Calculated properties

| Compound | System | Theory | Remark | Result |
|---|---|---|---|---|
| amorphous HfO2 with 6.7 OH per nm² | reaction O-H* + HfCp(NMe2)3 → O-Hf(C5H5)(NMe2)2* + HNMe2 (HfCp(NMe2)3 = (cyclopentadienyl)tris(dimethylamido)hafnium) at a full inhibitor layer of trimethoxy(phenyl)silane (bound by SiPh(OMe)3 + H* → SiC8H11O2* + CH4O; 2.5 per nm²), less one molecule per cell,, 1.19 nm² cell | optB88-vdW//r2SCAN+rVV10 | not checked against measurements; a surface atom is drawn up, over an unknown barrier; one patch of a glass that a learned potential made; the reference layer relaxed to a lower form | reaction energy (from the separated reactants to the adsorbed products) -1.01 eV; reaction energy (from the separated reactants to the separated products) -0.74 eV |
| clean TiN (100) facet | reaction [C6H6N]* + ZrCl4 → Cl* + [C6H6N]ZrCl3 at a full inhibitor layer of aniline (bound by aniline → C6H6N* + ½ H2; 4.5 per nm²), supercell area of 1.78 nm² | optB88-vdW//r2SCAN+rVV10 | not checked against measurements | reaction energy (from the separated reactants to the separated products) 0.92 eV |
| bare W(110) slab | reaction W(CO)6 → W(CO)5* + CO* at a full inhibitor layer of aniline (bound by aniline → C6H6N* + ½ H2; 2.7 per nm²), less one molecule per cell,, supercell area of 1.48 nm² | optB88-vdW//r2SCAN+rVV10 | not checked against measurements; other bonds change too | reaction energy (from the separated reactants to the adsorbed products) -3.42 eV |
| OH-terminated amorphous SiO2 (4.1 OH nm⁻²) | reaction O-H* + MoCl5 → O-MoCl4* + HCl at a full inhibitor layer of octylphosphonic acid (bound by OctPO3H2 + OH* → PC8H18O3* + H2O; 4.1 per nm²), less one molecule per cell,, supercell area of 1.45 nm² | rev-vdW-DF2//r2SCAN+rVV10 | not checked against measurements; one patch of a glass that a learned potential made; the reference layer relaxed to a lower form; the slab has a lower form | reaction energy (from the separated reactants to the adsorbed products) -0.58 eV |